First-principles data

beta-CaB$_{2}$H$_{8}$ (P4$_{2}$/m, tetragonal), Ge$_\text{B}$, 1 in 8; HSE06 (remark: doubtful: two programs disagree under PBEsol); average nearest-neighbor distance at the 4-coordinate dopant site: 1.613 Å
Sr$_{3}$V$_{2}$O$_{8}$ (strontium orthovanadate) (R-3m, rhombohedral), Mg$_\text{V}$, 1 in 4; r²SCAN (remark: doubtful: the cell's symmetry or starting geometry may have kept it from a lower structure); average nearest-neighbor distance at the 4-coordinate dopant site: 1.932 Å
zircon-type ZrSiO$_{4}$, Na$_\text{Si}$, 1 in 6; r²SCAN; average nearest-neighbor distance at the 4-coordinate dopant site: 2.190 Å; relative variation of the volume per atom: 3.534 %
V$_{2}$Ta$_{2}$SrO$_{11}$ (Cm, monoclinic), Zr$_\text{V}$ (site 2 of 2), 1 in 4; HSE06; average nearest-neighbor distance at the 4-coordinate dopant site: 1.982 Å; relative variation of the volume per atom: 1.813 %
CsVP2S7 (C2), Sb substituting for P, 1 in 6; HSE06; average nearest-neighbor distance at the 4-coordinate dopant site: 2.496 Å; relative variation of the volume per atom: 3.319 %
Y$_{5}$Ge$_{2}$O$_{12}$ (C2/m, monoclinic), Se$_\text{O}$ (site 3 of 4), 1 in 24; GGA-PBEsol (remark: doubtful: the cells may differ in a second way, such as a distortion that only some of them made, so their differences needn't come from the stated change); average nearest-neighbor distance at the 4-coordinate dopant site: 2.475 Å
tetragonal platinum monosulfide, Mo$_\text{Pt}$, 5% Mo; r²SCAN (remark: doubtful: the cells may differ in a second way, such as a distortion that only some of them made, so their differences needn't come from the stated change); average nearest-neighbor distance at the 4-coordinate dopant site: 2.387 Å; relative variation of the volume per atom: -0.193 %
AgBC4N4 (P-43m), Cu substituting for B, 1 in 4; HSE06; average nearest-neighbor distance at the 4-coordinate dopant site: 1.851 Å; relative variation of the volume per atom: -1.370 %
HgRbSbSe$_{3}$ (P2$_{1}$/c, monoclinic), Al$_\text{Hg}$, 1 in 4; r²SCAN; average nearest-neighbor distance at the 4-coordinate dopant site: 2.415 Å; relative variation of the volume per atom: -0.266 %
8H-ZnS (P63mc), V substituting for Zn (site 2 of 4), 1 in 24; r²SCAN (remark: doubtful: the run may have ended in a false, metastable or unconverged electronic or spin state); average nearest-neighbor distance at the 4-coordinate dopant site: 2.385 Å
fergusonite YNbO4 (C2/c), Pd substituting for Nb, 1 in 8; HSE06 (remark: doubtful: the cells may differ in a second way, such as a distortion that only some of them made, so their differences needn't come from the stated change); average nearest-neighbor distance at the 4-coordinate dopant site: 1.915 Å
kesterite-type ZnCu$_{2}$GeTe$_{4}$, P$_\text{Cu}$ (site 2 of 2), 1 in 8; r²SCAN (remark: doubtful: the k-mesh, or the interpolation on it, may be too coarse); average nearest-neighbor distance at the 4-coordinate dopant site: 2.725 Å
stannite SnCdCu$_{2}$Te$_{4}$, Ta$_\text{Cu}$, 1 in 8; r²SCAN; average nearest-neighbor distance at the 4-coordinate dopant site: 2.662 Å; relative variation of the volume per atom: 3.029 %
sodalite-type tetracalcium trialuminate, Na$_\text{Al}$, 1 in 12; GGA-PBEsol; average nearest-neighbor distance at the 4-coordinate dopant site: 2.239 Å; relative variation of the volume per atom: -2.115 %
Cd$_{6}$S$_{4}$SeTe (P3m1, trigonal), Ga$_\text{Cd}$ (site 5 of 6), 1 in 18; r²SCAN (remark: doubtful: two programs disagree under PBEsol); average nearest-neighbor distance at the 4-coordinate dopant site: 2.359 Å
ZnNa$_{2}$O$_{2}$ (P2$_{1}$/c, monoclinic), Li$_\text{Na}$ (site 1 of 2), 1 in 16; r²SCAN (remark: doubtful: the result may have an error that comes from the set-up or the analysis); average nearest-neighbor distance at the 4-coordinate dopant site: 2.166 Å
RhMn$_{3}$La$_{2}$P$_{4}$ (P-4m2, tetragonal), vanadium substitutional on Mn (site 3 of 3), 1 in 9; r²SCAN (remark: doubtful: a missing or small moment may come from starting with too little spin, or none); average nearest-neighbor distance at the 4-coordinate dopant site: 2.368 Å
Ag$_{3}$SbS$_{2}$Se$_{2}$ (C2, monoclinic), Br$_\text{S}$, 1 in 8; r²SCAN; average nearest-neighbor distance at the 4-coordinate dopant site: 2.907 Å; relative variation of the volume per atom: 1.162 %
Ag2Ga2Se3Te (C2), Sb substituting for Se (site 1 of 2), 1 in 12; r²SCAN; average nearest-neighbor distance at the 4-coordinate dopant site: 2.651 Å; relative variation of the volume per atom: 1.161 %
cubic zinc nitride, Cu$_\text{Zn}$, 1 in 24; r²SCAN (remark: doubtful: a label or description may not fit the structure that was computed); average nearest-neighbor distance at the 4-coordinate dopant site: 2.235 Å
SnHgAg$_{2}$Se$_{4}$ (Pmn2$_{1}$, orthorhombic), Mo$_\text{Ag}$, 1 in 8; r²SCAN; average nearest-neighbor distance at the 4-coordinate dopant site: 2.395 Å; relative variation of the volume per atom: 1.048 %
chalcopyrite copper gallium disulfide (I-42d, tetragonal), Rh$_\text{Ga}$, 1 in 8; r²SCAN (remark: doubtful: two programs disagree under PBEsol); average nearest-neighbor distance at the 4-coordinate dopant site: 2.287 Å
H6PNO4 (I-42d), Si substituting for N, 1 in 4; r²SCAN; average nearest-neighbor distance at the 4-coordinate dopant site: 1.474 Å; relative variation of the volume per atom: 13.06 %
monoclinic Y2O3 (C2/m), Ge substituting for O (site 3 of 5), 1 in 27; HSE06 (remark: doubtful: the result may have an error that comes from the set-up or the analysis); average nearest-neighbor distance at the 4-coordinate dopant site: 2.677 Å